Relaxed structures from a DFT study of Co at the coincidence interface of Mo(110) with N-terminated TiN(111)

They can include metastable forms and reference structures, such as a clean host or a free molecule. Learned potentials proposed many of the starting structures, and made any amorphous part.

A slab (CoMo82N52Ti39, net moment 1.8 μB), relaxed in r2SCAN with the first 40 atoms held:
174
Lattice="7.2762 2.5725 0 -1.819 12.8626 0 0 0 32.88" pbc="T T F"
Ti 1.447 0.794 12.41
Ti 2.827 3.326 12.444
Ti 5.783 3.336 12.438
Ti 1.125 11.125 12.406
Ti 4.052 11.103 12.439
Ti 2.544 13.684 12.387
Ti 5.472 13.695 12.376
Ti -0.108 3.313 12.483
Ti 4.223 5.902 12.506
Ti -0.28 8.522 12.495
Ti 5.615 8.504 12.55
Ti 1.272 5.947 12.568
Ti 2.655 8.497 12.605
N 1.364 2.379 13.618
N 4.292 2.438 13.577
N 1.12 12.862 13.637
N 5.439 15.36 13.578
N 2.763 4.922 13.72
N 5.657 4.893 13.733
N -0.326 10.363 13.742
N 4.077 12.933 13.737
N -0.099 4.889 13.768
N 4.308 7.502 13.803
N 2.532 10.395 13.789
N 5.403 10.395 13.829
N 1.118 7.726 13.937
Mo 1.327 3.854 15.044
Mo 4.039 3.883 15.068
Mo 5.771 6.43 15.09
Mo 2.882 6.502 15.072
Mo 1.113 11.383 15.127
Mo 5.624 13.909 15.115
Mo 2.06 1.147 15.241
Mo 6.667 3.719 15.226
Mo -0.511 8.806 15.199
Mo 3.935 11.397 15.161
Mo 2.918 13.994 15.183
Mo 0.17 6.25 15.302
Mo 4.79 8.903 15.285
Mo 2.164 9.014 15.379
N 1.363 2.516 6.519
N 4.303 2.508 6.507
N 5.698 5.094 6.538
N -0.303 10.194 6.533
N 1.09 12.778 6.503
N 4.032 12.771 6.515
N 5.425 15.36 6.5
N -0.176 5.085 6.577
N 2.76 5.092 6.558
N 1.23 7.635 6.588
N 4.164 7.645 6.587
N 2.636 10.193 6.555
N 5.572 10.198 6.574
Ti -0.105 1.63 7.283
Ti 2.834 1.625 7.273
Ti 1.299 4.21 7.331
Ti 4.235 4.208 7.304
Ti -0.384 11.911 7.28
Ti 2.557 11.912 7.297
Ti 5.498 11.915 7.321
Ti 3.952 14.485 7.273
Ti -0.235 6.782 7.385
Ti 2.702 6.784 7.379
Ti 5.639 6.787 7.36
Ti 1.163 9.346 7.35
Ti 4.104 9.349 7.372
N 1.431 0.797 8.807
N 2.82 3.378 8.849
N 5.766 3.375 8.823
N 1.159 11.055 8.845
N 2.554 13.647 8.806
N 5.497 13.635 8.82
N -0.118 3.372 8.877
N 1.287 5.933 8.917
N 4.218 5.938 8.901
N -0.246 8.485 8.899
N 2.691 8.492 8.92
N 5.625 8.498 8.921
N 4.093 11.053 8.873
Ti 1.373 2.464 9.946
Ti 5.439 15.339 9.949
Ti 4.321 2.474 9.951
Ti 5.706 5.049 9.969
Ti 2.761 5.055 10.002
Ti -0.303 10.201 9.984
Ti 2.642 10.196 10.017
Ti 5.59 10.205 10.05
Ti 1.106 12.769 9.954
Ti 4.034 12.773 9.965
Ti -0.167 5.067 10.06
Ti 1.248 7.635 10.095
Ti 4.177 7.643 10.088
N -0.066 1.633 11.197
N 2.874 1.64 11.173
N 4.273 4.204 11.227
N -0.345 11.934 11.176
N 2.589 11.936 11.207
N 5.525 11.936 11.243
N 3.994 14.505 11.169
N 1.328 4.203 11.272
N -0.211 6.778 11.333
N 2.729 6.773 11.337
N 5.67 6.769 11.3
N 1.194 9.359 11.295
N 4.12 9.353 11.33
Mo 2.98 2.508 17.341
Mo 5.729 2.49 17.344
Mo 0.258 2.511 17.377
Mo 2.1 5.075 17.388
Mo 4.81 5.092 17.38
Mo -0.624 12.753 17.377
Mo 2.092 12.762 17.409
Mo 4.812 12.761 17.419
Mo -0.644 5.047 17.47
Mo 1.179 7.624 17.494
Mo 3.911 7.62 17.482
Mo 0.25 10.208 17.453
Mo 2.994 10.23 17.517
Mo 5.719 10.216 17.491
Mo 2.083 1.207 19.621
Mo 1.197 3.765 19.643
Mo 3.924 3.77 19.627
Mo 6.641 3.775 19.616
Mo 2.975 14.071 19.638
Mo 0.273 6.337 19.68
Mo 3.008 6.335 19.664
Mo 5.737 6.334 19.654
Mo -0.66 8.919 19.675
Mo 2.074 8.925 19.694
Mo 4.812 8.912 19.692
Mo -1.578 11.502 19.653
Mo 1.146 11.502 19.671
Mo 3.886 11.504 19.676
Mo 0.273 2.481 21.869
Mo 2.993 2.488 21.88
Mo 5.718 2.486 21.894
Mo -0.634 5.053 21.882
Mo 2.099 5.053 21.875
Mo 4.824 5.051 21.874
Mo 1.18 7.631 21.89
Mo 3.907 7.635 21.89
Mo 0.264 10.229 21.897
Mo 2.989 10.21 21.891
Mo 5.721 10.212 21.889
Mo -0.656 12.79 21.876
Mo 2.073 12.796 21.879
Mo 4.798 12.789 21.879
Mo 2.103 1.186 24.131
Mo 1.173 3.772 24.116
Mo 3.897 3.773 24.132
Mo 6.629 3.774 24.116
Mo 0.284 6.341 24.128
Mo 3.003 6.348 24.131
Mo 5.725 6.355 24.127
Mo -0.666 8.9 24.09
Mo 2.065 8.938 24.143
Mo 4.82 8.924 24.122
Mo -1.538 11.472 24.137
Mo 1.179 11.514 24.124
Mo 3.862 11.52 24.139
Mo 2.999 14.061 24.135
Co 0.209 10.151 26.096
Mo 0.292 2.521 26.239
Mo 2.971 2.544 26.209
Mo 5.787 2.522 26.202
Mo -0.636 5.073 26.246
Mo 1.165 7.622 26.231
Mo 3.881 7.678 26.245
Mo 2.991 10.161 26.193
Mo 5.742 10.243 26.212
Mo -0.675 12.741 26.174
Mo 4.818 12.778 26.187
Mo 2.124 5.054 26.259
Mo 4.853 5.078 26.251

A slab (CoMo83N52Ti39, net moment 2 μB), relaxed in r2SCAN with the first 40 atoms held:
175
Lattice="7.2762 2.5725 0 -1.819 12.8626 0 0 0 32.88" pbc="T T F"
Ti 1.447 0.794 12.41
Ti 2.827 3.326 12.444
Ti 5.783 3.336 12.438
Ti 1.125 11.125 12.406
Ti 4.052 11.103 12.439
Ti 2.544 13.684 12.387
Ti 5.472 13.695 12.376
Ti -0.108 3.313 12.483
Ti 4.223 5.902 12.506
Ti -0.28 8.522 12.495
Ti 5.615 8.504 12.55
Ti 1.272 5.947 12.568
Ti 2.655 8.497 12.605
N 1.364 2.379 13.618
N 4.292 2.438 13.577
N 1.12 12.862 13.637
N 5.439 15.36 13.578
N 2.763 4.922 13.72
N 5.657 4.893 13.733
N -0.326 10.363 13.742
N 4.077 12.933 13.737
N -0.099 4.889 13.768
N 4.308 7.502 13.803
N 2.532 10.395 13.789
N 5.403 10.395 13.829
N 1.118 7.726 13.937
Mo 1.327 3.854 15.044
Mo 4.039 3.883 15.068
Mo 5.771 6.43 15.09
Mo 2.882 6.502 15.072
Mo 1.113 11.383 15.127
Mo 5.624 13.909 15.115
Mo 2.06 1.147 15.241
Mo 6.667 3.719 15.226
Mo -0.511 8.806 15.199
Mo 3.935 11.397 15.161
Mo 2.918 13.994 15.183
Mo 0.17 6.25 15.302
Mo 4.79 8.903 15.285
Mo 2.164 9.014 15.379
Co 4.213 5.967 5.624
N 1.361 2.528 6.52
N 4.302 2.521 6.522
N 2.771 5.096 6.486
N 5.689 5.109 6.464
N 4.174 7.637 6.518
N -0.302 10.197 6.532
N 1.09 12.781 6.502
N 4.035 12.774 6.513
N 5.421 15.376 6.501
N -0.172 5.082 6.594
N 1.245 7.632 6.599
N 2.642 10.19 6.554
N 5.573 10.193 6.571
Ti -0.119 1.647 7.284
Ti 2.824 1.616 7.29
Ti 1.331 4.218 7.345
Ti -0.387 11.917 7.287
Ti 2.559 11.914 7.305
Ti 5.497 11.915 7.33
Ti 3.962 14.48 7.29
Ti 4.245 4.155 7.392
Ti -0.241 6.795 7.404
Ti 4.104 9.337 7.373
Ti 1.161 9.363 7.363
Ti 2.665 6.814 7.464
Ti 5.694 6.816 7.461
N 1.431 0.801 8.795
N 2.818 3.386 8.835
N 5.761 3.385 8.807
N 1.158 11.053 8.834
N 2.552 13.647 8.799
N 5.492 13.64 8.808
N -0.119 3.374 8.861
N 1.295 5.935 8.908
N 4.22 5.941 8.907
N -0.246 8.485 8.888
N 2.698 8.487 8.904
N 5.627 8.495 8.904
N 4.093 11.051 8.863
Ti 1.371 2.473 9.955
Ti 4.321 2.478 9.964
Ti 2.767 5.066 10.036
Ti 5.704 5.058 10.002
Ti -0.308 10.203 9.99
Ti 2.642 10.196 10.022
Ti 1.106 12.77 9.957
Ti 4.031 12.775 9.968
Ti 5.438 15.348 9.954
Ti -0.159 5.074 10.076
Ti 1.246 7.638 10.106
Ti 4.179 7.642 10.113
Ti 5.588 10.205 10.057
N -0.063 1.634 11.198
N 2.872 1.639 11.173
N 4.273 4.202 11.233
N -0.347 11.935 11.174
N 2.588 11.935 11.205
N 5.525 11.935 11.241
N 3.993 14.505 11.169
N 1.329 4.203 11.277
N -0.212 6.782 11.336
N 2.728 6.777 11.343
N 5.674 6.773 11.305
N 1.192 9.361 11.295
N 4.119 9.356 11.332
Mo 2.981 2.506 17.338
Mo 5.728 2.488 17.34
Mo 0.258 2.511 17.375
Mo 2.099 5.073 17.388
Mo 4.807 5.09 17.383
Mo -0.624 12.755 17.373
Mo 2.094 12.762 17.407
Mo 4.815 12.762 17.417
Mo -0.646 5.048 17.468
Mo 1.176 7.622 17.494
Mo 3.908 7.618 17.484
Mo 0.254 10.207 17.453
Mo 2.999 10.228 17.519
Mo 5.719 10.215 17.492
Mo 2.083 1.206 19.626
Mo 1.2 3.771 19.638
Mo 3.922 3.774 19.625
Mo 6.641 3.776 19.618
Mo 2.976 14.069 19.646
Mo 0.274 6.337 19.682
Mo 3.007 6.34 19.664
Mo 5.739 6.336 19.655
Mo -0.66 8.915 19.677
Mo 2.078 8.92 19.694
Mo 4.816 8.911 19.697
Mo -1.58 11.501 19.652
Mo 1.144 11.498 19.662
Mo 3.882 11.501 19.678
Mo 0.259 2.483 21.861
Mo 2.982 2.488 21.876
Mo 5.708 2.481 21.882
Mo 2.091 5.045 21.887
Mo -0.638 5.054 21.89
Mo 4.812 5.054 21.866
Mo 1.18 7.628 21.895
Mo 3.908 7.627 21.897
Mo 0.265 10.218 21.883
Mo 2.994 10.207 21.888
Mo 5.722 10.216 21.902
Mo -0.654 12.787 21.865
Mo 2.084 12.803 21.881
Mo 4.814 12.79 21.886
Mo 2.103 1.187 24.101
Mo 1.191 3.776 24.11
Mo 3.937 3.762 24.127
Mo 6.639 3.79 24.051
Mo 0.267 6.345 24.139
Mo 3.001 6.345 24.139
Mo 5.743 6.345 24.149
Mo -0.663 8.915 24.116
Mo 4.806 8.914 24.143
Mo -1.578 11.524 24.122
Mo 1.157 11.485 24.061
Mo 3.864 11.51 24.133
Mo 2.992 14.068 24.146
Mo 2.064 8.919 24.155
Mo 0.353 2.432 26.229
Mo 3.062 2.57 26.187
Mo 2.11 5.062 26.234
Mo 4.874 5.051 26.211
Mo 2.926 10.216 26.214
Mo 5.692 10.199 26.236
Mo 0.164 10.252 26.236
Mo 4.739 12.681 26.201
Mo -0.635 5.048 26.259
Mo 1.167 7.641 26.258
Mo 3.906 7.63 26.258
Mo 0.589 12.753 26.4
Mo 5.354 15.375 26.406

A slab (CoMo82N52Ti39, net moment 1.8 μB), relaxed in r2SCAN with the first 40 atoms held:
174
Lattice="7.2762 2.5725 0 -1.819 12.8626 0 0 0 32.88" pbc="T T F"
Ti 1.447 0.794 12.41
Ti 2.827 3.326 12.444
Ti 5.783 3.336 12.438
Ti 1.125 11.125 12.406
Ti 4.052 11.103 12.439
Ti 2.544 13.684 12.387
Ti 5.472 13.695 12.376
Ti -0.108 3.313 12.483
Ti 4.223 5.902 12.506
Ti -0.28 8.522 12.495
Ti 5.615 8.504 12.55
Ti 1.272 5.947 12.568
Ti 2.655 8.497 12.605
N 1.364 2.379 13.618
N 4.292 2.438 13.577
N 1.12 12.862 13.637
N 5.439 15.36 13.578
N 2.763 4.922 13.72
N 5.657 4.893 13.733
N -0.326 10.363 13.742
N 4.077 12.933 13.737
N -0.099 4.889 13.768
N 4.308 7.502 13.803
N 2.532 10.395 13.789
N 5.403 10.395 13.829
N 1.118 7.726 13.937
Mo 1.327 3.854 15.044
Mo 4.039 3.883 15.068
Mo 5.771 6.43 15.09
Mo 2.882 6.502 15.072
Mo 1.113 11.383 15.127
Mo 5.624 13.909 15.115
Mo 2.06 1.147 15.241
Mo 6.667 3.719 15.226
Mo -0.511 8.806 15.199
Mo 3.935 11.397 15.161
Mo 2.918 13.994 15.183
Mo 0.17 6.25 15.302
Mo 4.79 8.903 15.285
Mo 2.164 9.014 15.379
N 1.363 2.516 6.519
N 4.303 2.508 6.507
N 5.698 5.094 6.538
N -0.302 10.194 6.533
N 1.09 12.778 6.503
N 4.032 12.771 6.515
N 5.425 15.36 6.5
N -0.176 5.085 6.577
N 2.761 5.092 6.558
N 1.231 7.635 6.588
N 4.165 7.645 6.587
N 2.636 10.193 6.556
N 5.572 10.198 6.574
Ti -0.104 1.63 7.283
Ti 2.834 1.625 7.273
Ti 1.299 4.21 7.331
Ti 4.235 4.208 7.304
Ti -0.384 11.911 7.28
Ti 2.557 11.912 7.297
Ti 5.499 11.915 7.321
Ti 3.953 14.485 7.274
Ti -0.234 6.782 7.385
Ti 2.702 6.784 7.379
Ti 5.639 6.787 7.36
Ti 1.163 9.346 7.35
Ti 4.104 9.35 7.372
N 1.432 0.797 8.807
N 2.82 3.378 8.849
N 5.766 3.375 8.823
N 1.159 11.055 8.845
N 2.554 13.647 8.806
N 5.497 13.635 8.82
N -0.118 3.372 8.877
N 1.287 5.933 8.917
N 4.218 5.938 8.902
N -0.246 8.485 8.899
N 2.691 8.492 8.92
N 5.625 8.498 8.921
N 4.093 11.053 8.874
Ti 1.372 2.464 9.945
Ti 5.439 15.339 9.95
Ti 4.321 2.475 9.951
Ti 5.705 5.049 9.968
Ti 2.761 5.055 10.002
Ti -0.303 10.201 9.984
Ti 2.642 10.196 10.018
Ti 5.59 10.205 10.049
Ti 1.105 12.769 9.954
Ti 4.034 12.773 9.965
Ti -0.167 5.067 10.06
Ti 1.248 7.635 10.095
Ti 4.177 7.643 10.088
N -0.065 1.634 11.197
N 2.874 1.64 11.173
N 4.273 4.204 11.226
N -0.345 11.934 11.176
N 2.589 11.936 11.207
N 5.526 11.935 11.243
N 3.993 14.505 11.169
N 1.329 4.204 11.272
N -0.211 6.778 11.333
N 2.729 6.773 11.337
N 5.67 6.769 11.3
N 1.194 9.359 11.295
N 4.12 9.353 11.33
Mo 2.98 2.509 17.337
Mo 5.729 2.49 17.336
Mo 0.259 2.514 17.371
Mo 2.098 5.078 17.384
Mo 4.807 5.093 17.381
Mo -0.624 12.754 17.375
Mo 2.095 12.76 17.404
Mo 4.816 12.758 17.423
Mo -0.648 5.051 17.474
Mo 1.177 7.628 17.5
Mo 3.909 7.62 17.483
Mo 0.253 10.206 17.456
Mo 2.998 10.227 17.522
Mo 5.72 10.211 17.491
Mo 2.079 1.201 19.611
Mo 1.198 3.772 19.635
Mo 3.92 3.78 19.617
Mo 6.64 3.775 19.619
Mo 5.743 6.346 19.648
Mo -1.587 11.497 19.65
Mo 2.973 14.065 19.632
Mo 0.281 6.338 19.693
Mo 3.009 6.345 19.668
Mo -0.653 8.917 19.689
Mo 2.078 8.92 19.7
Mo 4.814 8.918 19.707
Mo 1.142 11.496 19.67
Mo 3.886 11.493 19.678
Mo 0.276 2.483 21.843
Mo 2.992 2.495 21.846
Mo 4.829 5.06 21.845
Mo 5.696 2.509 21.862
Mo 2.112 5.048 21.883
Mo -0.628 5.062 21.889
Mo 1.184 7.626 21.919
Mo 3.911 7.627 21.904
Mo 0.253 10.211 21.902
Mo 2.981 10.211 21.921
Mo 5.721 10.206 21.914
Mo -0.657 12.793 21.869
Mo 2.079 12.783 21.858
Mo 4.806 12.779 21.876
Co 3.916 3.789 23.957
Mo 2.967 14.088 24.037
Mo 2.106 1.236 24.065
Mo 1.219 3.754 24.058
Mo 6.583 3.766 24.132
Mo 5.761 6.329 24.091
Mo -1.595 11.496 24.077
Mo 0.293 6.326 24.166
Mo 3.05 6.295 24.161
Mo -0.662 8.913 24.168
Mo 2.076 8.914 24.17
Mo 4.818 8.913 24.172
Mo 1.113 11.514 24.157
Mo 3.864 11.496 24.161
Mo 2.243 4.882 26.109
Mo 5.175 4.894 26.131
Mo 4.412 2.543 26.172
Mo -0.61 4.98 26.198
Mo 3.93 7.603 26.226
Mo 0.233 10.22 26.233
Mo -1.295 12.86 26.241
Mo 1.893 12.86 26.194
Mo 4.738 12.854 26.192
Mo 1.156 2.322 26.261
Mo 1.196 7.576 26.25
Mo 2.96 10.224 26.258
Mo 5.709 10.214 26.258

A slab (Mo83N52Ti39), relaxed in r2SCAN with the first 40 atoms held:
174
Lattice="7.2762 2.5725 0 -1.819 12.8626 0 0 0 32.88" pbc="T T F"
Ti 1.447 0.794 12.41
Ti 2.827 3.326 12.444
Ti 5.783 3.336 12.438
Ti 1.125 11.125 12.406
Ti 4.052 11.103 12.439
Ti 2.544 13.684 12.387
Ti 5.472 13.695 12.376
Ti -0.108 3.313 12.483
Ti 4.223 5.902 12.506
Ti -0.28 8.522 12.495
Ti 5.615 8.504 12.55
Ti 1.272 5.947 12.568
Ti 2.655 8.497 12.605
N 1.364 2.379 13.618
N 4.292 2.438 13.577
N 1.12 12.862 13.637
N 5.439 15.36 13.578
N 2.763 4.922 13.72
N 5.657 4.893 13.733
N -0.326 10.363 13.742
N 4.077 12.933 13.737
N -0.099 4.889 13.768
N 4.308 7.502 13.803
N 2.532 10.395 13.789
N 5.403 10.395 13.829
N 1.118 7.726 13.937
Mo 1.327 3.854 15.044
Mo 4.039 3.883 15.068
Mo 5.771 6.43 15.09
Mo 2.882 6.502 15.072
Mo 1.113 11.383 15.127
Mo 5.624 13.909 15.115
Mo 2.06 1.147 15.241
Mo 6.667 3.719 15.226
Mo -0.511 8.806 15.199
Mo 3.935 11.397 15.161
Mo 2.918 13.994 15.183
Mo 0.17 6.25 15.302
Mo 4.79 8.903 15.285
Mo 2.164 9.014 15.379
N 1.363 2.517 6.519
N 4.303 2.508 6.507
N 5.698 5.094 6.538
N -0.303 10.194 6.533
N 1.09 12.778 6.503
N 4.032 12.771 6.515
N 5.425 15.36 6.5
N -0.176 5.085 6.577
N 2.76 5.092 6.558
N 1.23 7.635 6.587
N 4.165 7.645 6.587
N 2.635 10.194 6.555
N 5.572 10.198 6.574
Ti -0.105 1.63 7.283
Ti 2.834 1.625 7.273
Ti 1.299 4.21 7.331
Ti 4.235 4.208 7.304
Ti -0.384 11.911 7.28
Ti 2.557 11.912 7.297
Ti 5.498 11.915 7.321
Ti 3.953 14.485 7.274
Ti -0.235 6.782 7.385
Ti 2.702 6.784 7.379
Ti 5.639 6.787 7.36
Ti 1.163 9.346 7.35
Ti 4.104 9.35 7.372
N 1.432 0.797 8.808
N 2.82 3.378 8.849
N 5.766 3.375 8.823
N 1.159 11.055 8.845
N 2.554 13.647 8.806
N 5.497 13.635 8.82
N -0.118 3.372 8.877
N 1.287 5.933 8.917
N 4.218 5.938 8.902
N -0.246 8.485 8.899
N 2.691 8.492 8.92
N 5.624 8.498 8.921
N 4.093 11.053 8.873
Ti 1.372 2.464 9.945
Ti 5.439 15.339 9.95
Ti 4.321 2.475 9.951
Ti 5.705 5.049 9.968
Ti 2.76 5.055 10.001
Ti -0.303 10.201 9.984
Ti 2.642 10.196 10.017
Ti 5.59 10.205 10.05
Ti 1.105 12.769 9.954
Ti 4.034 12.773 9.964
Ti -0.167 5.067 10.06
Ti 1.248 7.635 10.095
Ti 4.177 7.643 10.088
N -0.066 1.634 11.197
N 2.874 1.64 11.173
N 4.273 4.204 11.227
N -0.345 11.935 11.176
N 2.589 11.936 11.207
N 5.526 11.936 11.243
N 3.993 14.505 11.169
N 1.329 4.204 11.272
N -0.211 6.778 11.333
N 2.729 6.773 11.337
N 5.67 6.769 11.3
N 1.194 9.359 11.295
N 4.12 9.353 11.33
Mo 2.978 2.504 17.338
Mo 5.727 2.488 17.34
Mo 0.257 2.507 17.374
Mo 2.095 5.07 17.387
Mo 4.806 5.085 17.38
Mo -0.627 12.753 17.374
Mo 2.092 12.758 17.408
Mo 4.813 12.757 17.421
Mo -0.65 5.043 17.472
Mo 1.176 7.621 17.494
Mo 3.907 7.612 17.483
Mo 0.251 10.204 17.454
Mo 2.995 10.223 17.515
Mo 5.717 10.209 17.494
Mo 2.074 1.201 19.626
Mo 1.193 3.762 19.639
Mo 3.915 3.765 19.629
Mo 6.634 3.767 19.631
Mo -1.588 11.491 19.649
Mo 2.969 14.059 19.634
Mo 0.271 6.33 19.683
Mo 3.007 6.335 19.664
Mo 5.739 6.328 19.657
Mo -0.66 8.91 19.677
Mo 2.075 8.913 19.693
Mo 4.811 8.911 19.697
Mo 1.138 11.489 19.661
Mo 3.881 11.493 19.677
Mo 0.255 2.463 21.876
Mo 2.987 2.479 21.861
Mo 5.723 2.496 21.882
Mo -0.648 5.048 21.881
Mo 2.078 5.04 21.872
Mo 4.803 5.042 21.876
Mo 1.168 7.623 21.896
Mo 3.901 7.611 21.898
Mo 0.253 10.212 21.898
Mo 2.984 10.201 21.896
Mo 5.715 10.199 21.901
Mo -0.647 12.778 21.88
Mo 2.078 12.783 21.866
Mo 4.805 12.777 21.875
Mo 2.052 1.211 24.104
Mo 3.917 3.733 24.118
Mo 1.181 3.771 24.057
Mo 6.62 3.762 24.148
Mo 3.006 6.337 24.115
Mo 5.753 6.319 24.13
Mo -0.659 8.908 24.142
Mo 2.076 8.908 24.141
Mo 4.815 8.911 24.145
Mo -1.6 11.497 24.13
Mo 1.147 11.479 24.114
Mo 2.973 14.042 24.051
Mo 0.28 6.333 24.153
Mo 3.873 11.484 24.152
Mo -0.584 5.035 26.214
Mo 2.176 5.004 26.235
Mo 4.885 5.147 26.2
Mo 3.926 7.626 26.237
Mo 0.232 10.195 26.233
Mo -0.728 12.687 26.189
Mo 1.983 12.826 26.232
Mo 4.739 12.777 26.21
Mo 1.178 7.612 26.258
Mo 2.975 10.206 26.259
Mo 5.712 10.196 26.256
Mo 1.745 2.505 26.4
Mo 4.257 2.456 26.405

A slab (CoMo83N52Ti39, net moment 1.9 μB), relaxed in r2SCAN with the first 40 atoms held:
175
Lattice="7.2762 2.5725 0 -1.819 12.8626 0 0 0 32.88" pbc="T T F"
Ti 1.447 0.794 12.41
Ti 2.827 3.326 12.444
Ti 5.783 3.336 12.438
Ti 1.125 11.125 12.406
Ti 4.052 11.103 12.439
Ti 2.544 13.684 12.387
Ti 5.472 13.695 12.376
Ti -0.108 3.313 12.483
Ti 4.223 5.902 12.506
Ti -0.28 8.522 12.495
Ti 5.615 8.504 12.55
Ti 1.272 5.947 12.568
Ti 2.655 8.497 12.605
N 1.364 2.379 13.618
N 4.292 2.438 13.577
N 1.12 12.862 13.637
N 5.439 15.36 13.578
N 2.763 4.922 13.72
N 5.657 4.893 13.733
N -0.326 10.363 13.742
N 4.077 12.933 13.737
N -0.099 4.889 13.768
N 4.308 7.502 13.803
N 2.532 10.395 13.789
N 5.403 10.395 13.829
N 1.118 7.726 13.937
Mo 1.327 3.854 15.044
Mo 4.039 3.883 15.068
Mo 5.771 6.43 15.09
Mo 2.882 6.502 15.072
Mo 1.113 11.383 15.127
Mo 5.624 13.909 15.115
Mo 2.06 1.147 15.241
Mo 6.667 3.719 15.226
Mo -0.511 8.806 15.199
Mo 3.935 11.397 15.161
Mo 2.918 13.994 15.183
Mo 0.17 6.25 15.302
Mo 4.79 8.903 15.285
Mo 2.164 9.014 15.379
N 1.363 2.517 6.519
N 4.303 2.508 6.507
N 5.698 5.094 6.538
N -0.303 10.194 6.533
N 1.09 12.778 6.503
N 4.032 12.771 6.515
N 5.425 15.36 6.5
N -0.176 5.085 6.577
N 2.76 5.092 6.558
N 1.231 7.635 6.588
N 4.165 7.646 6.587
N 2.636 10.193 6.556
N 5.572 10.198 6.574
Ti -0.104 1.63 7.283
Ti 2.834 1.625 7.273
Ti 1.299 4.211 7.331
Ti 4.235 4.208 7.304
Ti -0.384 11.911 7.28
Ti 2.557 11.912 7.297
Ti 5.499 11.915 7.321
Ti 3.953 14.485 7.274
Ti -0.235 6.782 7.385
Ti 2.702 6.784 7.379
Ti 5.639 6.787 7.36
Ti 1.163 9.346 7.35
Ti 4.104 9.35 7.372
N 1.431 0.797 8.807
N 2.82 3.378 8.849
N 5.766 3.375 8.823
N 1.159 11.055 8.845
N 2.554 13.647 8.806
N 5.497 13.635 8.82
N -0.118 3.372 8.877
N 1.287 5.933 8.917
N 4.218 5.938 8.901
N -0.246 8.485 8.899
N 2.691 8.492 8.92
N 5.625 8.498 8.921
N 4.093 11.053 8.874
Ti 1.372 2.464 9.946
Ti 5.439 15.339 9.949
Ti 4.321 2.474 9.951
Ti 5.705 5.049 9.969
Ti 2.761 5.056 10.002
Ti -0.304 10.201 9.984
Ti 2.642 10.196 10.018
Ti 5.59 10.205 10.05
Ti 1.105 12.769 9.954
Ti 4.034 12.773 9.964
Ti -0.167 5.067 10.06
Ti 1.248 7.634 10.095
Ti 4.177 7.643 10.089
N -0.066 1.634 11.197
N 2.874 1.64 11.173
N 4.272 4.204 11.227
N -0.345 11.934 11.176
N 2.589 11.936 11.207
N 5.525 11.936 11.243
N 3.993 14.505 11.169
N 1.329 4.204 11.273
N -0.211 6.778 11.333
N 2.729 6.773 11.337
N 5.67 6.769 11.3
N 1.194 9.359 11.295
N 4.12 9.353 11.33
Mo 2.981 2.508 17.34
Mo 5.73 2.489 17.341
Mo 0.259 2.511 17.376
Mo 2.1 5.074 17.386
Mo 4.808 5.092 17.381
Mo -0.624 12.754 17.376
Mo 2.092 12.761 17.408
Mo 4.813 12.761 17.419
Mo -0.646 5.048 17.472
Mo 1.179 7.624 17.496
Mo 3.909 7.619 17.48
Mo 0.249 10.207 17.451
Mo 2.996 10.229 17.517
Mo 5.719 10.215 17.491
Mo 2.083 1.207 19.62
Mo 1.199 3.767 19.641
Mo 3.925 3.772 19.623
Mo 6.643 3.777 19.615
Mo 2.976 14.07 19.64
Mo 0.276 6.335 19.677
Mo 3.007 6.337 19.666
Mo 5.737 6.336 19.651
Mo -0.66 8.918 19.675
Mo 2.071 8.923 19.692
Mo 4.812 8.915 19.698
Mo -1.577 11.5 19.655
Mo 1.147 11.501 19.669
Mo 3.885 11.503 19.674
Mo 0.268 2.483 21.866
Mo 2.993 2.487 21.878
Mo 5.715 2.487 21.888
Mo -0.634 5.054 21.883
Mo 2.099 5.051 21.876
Mo 4.822 5.053 21.873
Mo 1.178 7.632 21.894
Mo 3.906 7.63 21.888
Mo 0.261 10.226 21.902
Mo 2.988 10.216 21.898
Mo 5.726 10.213 21.889
Mo -0.653 12.79 21.875
Mo 2.074 12.793 21.875
Mo 4.803 12.787 21.88
Mo 2.127 1.209 24.091
Mo 1.179 3.772 24.111
Mo 3.919 3.77 24.13
Mo 6.635 3.783 24.106
Mo 0.275 6.338 24.128
Mo 2.999 6.344 24.133
Mo 5.723 6.352 24.125
Mo -0.653 8.915 24.116
Mo 2.067 8.925 24.14
Mo 4.813 8.92 24.119
Mo -1.558 11.498 24.129
Mo 1.16 11.503 24.141
Mo 3.853 11.496 24.102
Mo 3 14.063 24.131
Mo 0.286 2.499 26.228
Mo 2.995 2.526 26.203
Mo 2.127 5.036 26.249
Mo -0.637 5.06 26.243
Mo 3.875 7.661 26.249
Mo 2.996 10.174 26.209
Mo 5.705 10.201 26.229
Mo 4.811 12.745 26.237
Mo -0.651 12.813 26.232
Mo 5.79 2.516 26.269
Mo 4.847 5.071 26.252
Mo 1.149 7.63 26.252
Mo 0.193 10.186 26.274
Co -1.555 11.496 27.984
